DFT results

HSE06 ΔSCF on r²SCAN+rVV10 geometries gives a C atom (in C3H8HfN; bonded to 3 H and C) of the adsorbed product of the step O-H* + (O)2Hf(NEtMe)2* → (O)3Hf(NEtMe)* + HNEtMe (earlier: Hf(NEtMe)4 binds at O-H and loses NEtMe as HNEtMe, then the grafted group loses NEtMe as HNEtMe to another O-H) on amorphous SiO2 with 4.1 OH per nm² (coverage 0.69 per nm²) (remark: not checked against measurements; one small patch, and a learned potential made the glass; the surface is metastable, as it has a lower form; the product may have lower forms) a C 1s CLS (ref.: C bonded to 3 H and 1 C in gaseous Hf(NMeEt)4) of 0.34 eV. HSE06 on r²SCAN geometries predicts that an O atom (neighbours Ga at 1.91 Å (which has 5 O), Ga at 2.05 Å (4 O), In at 2.10 Å (5 O), In at 2.24 Å (6 O); 2.73 Å from the defect) at an O vacancy holding one H (charge 0; as H on metal; the missing O was bonded to 3 In and 1 Zn; nearest metals In at 1.9 Å, Ga at 1.9 Å, In at 2.5 Å, In at 3.0 Å and Zn at 3.0 Å) in amorphous oxide with a metal composition of In:Ga:Zn = 4:1:1 (remark: a learned potential made the glass; the structure isn't a minimum in HSE06; it may ionize in a larger cell; this form is never the stable one in HSE06) has an atomic s spin population ρs in the PAW sphere of 0.004 electrons and a p-orbital spin population in the atom's PAW sphere of 0.033 electrons. ωB97X-D3(BJ) gives the gas-phase conversion of Ir(acac) to IrH(CH3O)(acac) by oxidative addition of CH3OH (acac: acetylacetonate) a Hirshfeld atomic charge q(Ir) in the product of 0.23 e. r²SCAN+rVV10 predicts that the reaction SiH2Br2(g) → SiH2Br* + Br* (dissociative adsorption; the two halves go to the two atoms of one dimer) at whichever two nearby dimer atoms give the lowest path (bare Si and bare Si) on bare silicon (001) wafer surface, 2×1 reconstructed (surface cell area 2.36 nm²) has a d(Si–Si) at the TS (bond formed) of 2.99 Å, a R(Br-Si) in the transition-state geometry, new bond of 2.51 Å, a TS bond length of the Si–Br bond that is cleaved of 2.33 Å and a lower bound on the magnitude of the imaginary frequency at the transition state of 48 cm^-1. DFT-r2SCAN predicts that the Σ57 (227)[1-10] symmetric tilt grain boundary in CsCl-type RuAl (remark: not checked against measurements) has an ideal fracture energy referenced to plain, relaxed crystal surfaces of 3.65 J/m2 and a work of cohesion of the perfect crystal across the grain-boundary planes of 5.49 J/m2. ωB97M-V//ωB97X-D3(BJ) gives the gas-phase dissociation Si(NEt2)(OMe)2⁺ → Si(NEt2)(OMe) + OCH3⁺ (rearranged) (remark: not checked against measurements) a fragmentation energy at 0 K of 4.37 eV. DFT-r2SCAN gives an In atom (bonded to 6 O; 3.96 Å from the defect) at an O vacancy holding two H (charge +2; as one H on metal and a hydroxyl; the missing O was bonded to 1 In, 1 Ga and 1 Zn; nearest metals Zn at 1.9 Å, Ga at 2.0 Å, In at 2.5 Å, Ga at 2.7 Å and Ga at 3.1 Å) in non-crystalline InGaZnO4 (remark: such values missed their lab check, which had only other elements; a learned potential made the glass) a quadrupole coupling constant C_Q of ¹¹⁵In of -99 MHz and a quadrupolar asymmetry of 0.80. transition-state theory on optB88-vdW//r²SCAN+rVV10 predicts that the reaction Hf(NMe2)4 → C8H23HfN4* + H* (by C-H scission; Hf(NMe2)4 = tetrakis(dimethylamido)hafnium) at a full inhibitor layer of pyridine (bound by pyridine → C5H4N* + ½ H2; 4.7 per nm²), less one molecule per cell, on bare (110) face of tungsten (A = 1.48 nm², P = 10 Pa) (remark: not checked against measurements; assumes that the H is carried off; the inhibitors move aside, over an unknown barrier; with estimated vibrations) has a log10(net TOF / s⁻¹) at 150 °C, without competing reactions of -12.6, a log10(net TOF / s⁻¹) at 250 °C, without competing reactions of -11.5 and a log10(net TOF / s⁻¹) at 350 °C, without competing reactions of -10.7. HSE06 ΔSCF on r²SCAN geometries predicts that an arsenic–indium divacancy in CuAu-I ordered In0.5Ga0.5As (In and Ga in alternate (001) planes (the real alloy is mostly random), charge 0, atom: Ga with 3 As at 2.40 to 2.42 Å, 3.1 Å from the defect) (remark: such values missed their lab check, which had only other elements; one k-point can split like atoms by about 0.3 eV) has a Ga 2p core-level shift relative to the perfect crystal of 0.56 eV. rev-vdW-DF2 predicts that an ordered monolayer of the sulfonic acid C8H18O3S (R-SO3H → RSO3* + H*, R = octyl, H* on a surface anion) on clean monoclinic HfO2(001) (molecules packed at 3.79 per nm², 1 to a cell) (remark: not checked against measurements) has an average reaction energy per adsorbate (uncoated surface and gas as reference, negative = favourable) of -3.44 eV and a ΔE_rxn per unit area (vs uncoated surface + gas, negative if exothermic) of -13.0 eV/nm². PBE0-D3(BJ)//ωB97X-D3(BJ) gives gaseous SnMe2Br (name: bromodimethyltin) (remark: not checked against measurements) a vertical ionization energy of 7.78 eV, an adiabatic IE of 6.89 eV, a vertical electron affinity EA_v of 1.57 eV, an AEA of 2.27 eV and a VDE of the anion of 2.68 eV. DFT-r2SCAN predicts that a Cu atom occupying a B lattice site in NbB2 (space group P6/mmm) (remark: not checked against measurements; the ideal crystal is unstable in this method) has a solution energy of Cu relative to bulk Cu and bulk B of 1.27 eV. r²SCAN+rVV10//rev-vdW-DF2 predicts that the reaction PtCl2(CO)2* + SiCl3* → PtCl(CO)2* + SiCl4* on Si-terminated PtSi(011) (axes b < a < c) (remark: this method puts whole depositions too far uphill; a pose with a barely broken bond is lower; a bond is so stretched that an adsorbate may be little more than its pieces) has a reaction energy with each species adsorbed separately of 0.25 eV. r²SCAN + defect scattering theory predicts that a C interstitial in LuSi (space group Cmcm) (remark: not checked against measurements) has a direction-averaged residual resistivity per atomic percent in the dilute limit of 40.6 μΩ cm per at.%, a specific residual resistivity along the a axis (dilute limit) of 62.1 μΩ cm per at.%, a specific residual resistivity along the b axis (dilute limit) of 49.6 μΩ cm per at.% and an out-of-plane (c-axis) residual resistivity per at.%, dilute limit of 10.0 μΩ cm per at.%. r²SCAN-D4//ωB97X-D3(BJ) predicts that the gas-phase dissociative electron attachment e⁻ + SnMeEt → SnEt⁻ + CH3 (remark: not checked against measurements) has a thermochemical onset at 0 K of 1.07 eV. DFT-PBEsol gives the band of the antisymmetric N-C stretch of CH3 bonded to N (mixed with the skeletal bend at Si bonded to two C and two N; one mode per cell) at the reacting site after the step N-H* + SiMe2(NMe2)2 → N-SiMe2(NMe2)* + HNMe2 on (0001)-oriented β-Si3N4 with 6.0 NH2 and 6.0 NH surface species per nm² (1.5 nm² supercell) (remark: the product may have lower forms) an avg. bond length (stretching bonds) of 1.448 Å. ωB97X-D3(BJ) predicts that gaseous MoOI2 has an electric dipole moment of 0.17 D. binary-encounter-Bethe (BEB) theory on Hartree-Fock orbitals with an ωB97M-V threshold predicts that gaseous CCl2I (name: dichloroiodomethyl radical) (remark: not checked against measurements) has a Maxwellian electron-impact ionization rate coefficient at Te = 2 eV of 4.8e-16 m³/s, a Maxwellian electron-impact ionization rate coefficient at Te = 3 eV of 3.4e-15 m³/s, a Maxwellian electron-impact ionization rate coefficient at Te = 5 eV of 2e-14 m³/s and a Maxwellian electron-impact ionization rate coefficient at Te = 10 eV of 9.7e-14 m³/s. a collision-limit estimate on ωB97M(2)//PBE0-D3(BJ) predicts that the gas-phase reaction Cr(CO)5(SMe2) → Cr(CO)4(SMe2) + CO (remark: not checked against measurements) has a common logarithm of an upper bound on the high-pressure-limit rate constant in s⁻¹ at 200 °C of 0.2, a common logarithm of an upper bound on the high-pressure-limit rate constant in s⁻¹ at 300 °C of 3.4 and a common logarithm of an upper bound on the high-pressure-limit rate constant in s⁻¹ at 400 °C of 5.6. ωB97M-V/C-PCM//B3LYP-D4 predicts that splitting of Si(OSiH3)2(CH3)–OSiH3 (a cluster mimicking low-k organosilica) at the Si–O bond by HF under aqueous conditions (3 additional explicit water molecules, 1 M etchant, associative mechanism) (remark: this method missed its lab check) has a maximum Gibbs energy rise from the reactants or any minimum to a later transition state at 25 °C of 84.5 kJ/mol and a log10 of the Eyring rate constant per bond (s⁻¹) at 25 °C and 1 M etchant of -2.0. PBE0-D3(BJ)//ωB97X-D3(BJ) gives the gas-phase dissociative electron attachment e⁻ + GeH3(NHtBu) → GeH2(NHtBu) + H⁻ (remark: not checked against measurements) a thermochemical onset at 0 K of 2.65 eV. HSE06 (partly with r²SCAN force constants) + T-matrix and Boltzmann transport predicts that a substitutional Mo dopant in cubic diamond (C) (defect conc. 1E20/cm³, zero charge, 2 unpaired e⁻) (remark: the same calculation in r2SCAN missed its lab check; leaves out scattering by the defect's spin or reorientation; from a small supercell, whose images affect the defect strongly) has an average rate of phonon scattering by defects at 4 THz of 15 ns⁻¹, an average rate of phonon scattering by defects at 6 THz of 260 ns⁻¹, an average rate of phonon scattering by defects at 8 THz of 43 ns⁻¹, an average rate of phonon scattering by defects at 12 THz of 65 ns⁻¹, an average rate of phonon scattering by defects at 16 THz of 160 ns⁻¹ and an average rate of phonon scattering by defects at 24 THz of 130 ns⁻¹. RPBE on r²SCAN geometries gives an Au atom occupying a Ta lattice site in TaC (space group Fm-3m) (chemical potentials bounded by the elemental phases or spontaneous vacancy formation, competing compounds not considered) (remark: not checked against measurements) a solution energy of Au under Ta-rich conditions, relative to bulk Au of 5.77 eV and a solution energy of Au under C-rich conditions, relative to bulk Au of 5.35 eV. r²SCAN+rVV10 gives wurtzite-type GaN with gadolinium substituted on 8.33% of the cation sites ((0001) film, equibiaxial strain +2%, one SQS realization, cell contents Ga44Gd4N48) a volume per cation site of 24.30 Å3, a c/a of 1.562, an internal parameter u averaged over the cell of 0.3850 and a σ∥ (mean in-plane stress, tensile positive) of 7.2 GPa.